CCH2CHC adsorbed on the Ru(0001) surface precovered with 2.0 × 10^14 CN/cm², 1.02 nm² cell / rev-vdW-DF2 / d(C_ads–Ru_surf), shortest: 1.98 angstrom / longest carbon-carbon bond length in the adsorbate: 1.53 angstrom / d(C–H) in the adsorbate: 1.10 angstrom
CO2 adsorbed on a bare RuAl(110) slab, coverage 1.00 per nm², intact / rev-vdW-DF2 / length of the shortest adsorbate-to-surface C-Ru bond: 2.04 angstrom